DFT results

When SnTiSi2O7 in C2 is calculated with MS-PBEl, the directionally averaged hole effective mass (harmonic mean) is 2.010 m_0.
When trigonal BaBiSbO<sub>6</sub> in P312 (using the BaBiAsO<sub>6</sub> cell parameters) is calculated with HSE06 hybrid DFT, the calculated direct band gap is 3.987 eV.